When Pt2CoPdNi4Si4 (I4mm, No. 107) is calculated with PBEsol, the polycrystalline P-wave velocity is 5.602 km s⁻¹, the transverse acoustic velocity v_T in polycrystalline form is 2.656 km s⁻¹ and the Debye characteristic temperature from elastic data is 387.3 K.

We ran HISS on the (001) surface of YGaF6 (Fm-3m, No. 225) (16.2 Å film) and found that its calculated band gap E_g is 8.47 eV.

We ran HSE06 on Mg substituting for Ir in NbIr3 (Pm-3m) (8.33% Mg) and found that its density of states within about 0.4 eV of the Fermi energy is 0.337 states/eV per atom.

We ran HISS on a (100) film of HfGe2BiO8 (about 10 Å thick, with Se for the outermost O) (remark: doubtful) and found that its density of states within about 0.2 eV of the Fermi energy is 0.082 states/eV per atom.

When Sb substituting for Ge (site 3 of 4) in GeSiC (P1) (1 in 8) is calculated with r²SCAN, the density of states within about 0.4 eV of the Fermi energy is 0.152 states/eV per atom.

We ran r2SCAN+D3(BJ) on a sheet of TaSn3S2Se6 (P2/m) (2 layers) and found that its energy of cleavage is 0.32 J/m².

We ran HSE06 on Ir substituting for Co (site 2 of 4) in Co3Pd2 (P-6m2) (16.7% Ir) and found that its density of states within about 0.4 eV of the Fermi energy is 0.536 states/eV per atom, its spin polarization near the Fermi level is -48.88 %, its net spin magnetic moment per cell is 13.4 μ_B and its largest on-site spin moment is 2.365 μ_B.

When WVS3Te (P3m1) is calculated with r2SCAN+D3(BJ), the lattice constant a is 3.263 Å and the cell length c is 25.25 Å.